Computed values

Task: estimate the r²SCAN+D3 result for SiH3 (P21/c).
Answer: lattice energy 34.1 kJ/mol